DFT results

| Crystal | Symmetry | System | Theory | Remark | Result | experiment |
|---|---|---|---|---|---|---|
| Ag2HgGeS3Se | Cm | - | HSE12s | - | calculated smallest direct gap 1.204 eV; shear modulus (Hill average) 18.14 GPa; Young's modulus (Hill average) 49.01 GPa; Poisson's ratio (Hill average) 0.350; longitudinal speed of sound in a polycrystal 3.715 km/s; transverse speed of sound in a polycrystal 1.782 km/s | - |
| In4Se5S | Cm | uniaxially strained by +2.4% along [010] | r²SCANh | - | calculated smallest direct gap 1.338 eV | - |
| In2PAs | C2/m | - | DFT-PBEsol | - | calculated smallest direct gap 0.163 eV | - |
| HgZn3STe3 | P3m1 | - | revPBE0 | - | calculated smallest direct gap 1.242 eV | - |
| SrCa2Te3 | P-3m1 | - | M11 | - | calculated smallest direct gap 7.872 eV | - |
| InAl2PAs2 | I-4m2 | -3% uniaxial strain along [110], other dimensions held | DFT (r2SCAN) | - | calculated smallest direct gap 1.685 eV | - |
| Na3Sr3P2Sb | P-62m | - | r²SCAN+D3(BJ) | - | calculated smallest direct gap 1.393 eV | - |
| FeRu3Ga12 | Amm2 | +2.4% (001) biaxial strain | GW (G0W0 from r²SCAN) | - | calculated smallest direct gap 0.603 eV | - |
| AgGaSeTe | Cc | at 3 GPa | HSEsol | - | calculated smallest direct gap 1.306 eV | - |
| chalcopyrite ZnSiAs2 | I-42d | at 1 gigapascals | hybrid DFT (HSE06) | - | calculated smallest direct gap 1.773 eV | ZnSiAs2 (chalcopyrite, I-42d) at ambient pressure: smallest direct gap 2.13 eV (298 K) |
| In2Al2P3As | P-4m2 | - | OFR2 | - | calculated smallest direct gap 1.322 eV | - |
| PdCuO2 | C2/m | - | hybrid DFT (HSE06) | - | calculated smallest direct gap 1.362 eV | - |
| Ag2HgGeS3Te | Cm | - | revTPSS | doubtful: the gap is so narrow that the bands may be crossed or inverted | calculated smallest direct gap 0.121 eV | - |
| GeSe2 | P3121 | - | AM05 | - | calculated smallest direct gap 1.253 eV | GeSe2 (P21/c): band gap 2.5 eV (crystalline) |
| LiNbO3-type ZnSnO3 | R3c | +3% biaxial strain in (11-20), no Poisson relaxation | EV93 | - | calculated smallest direct gap 1.277 eV | unstrained ZnSnO3 (R3c): band gap 3.4 eV |
| NaBeAs | P-6m2 | - | SCAN | - | calculated smallest direct gap 1.643 eV | - |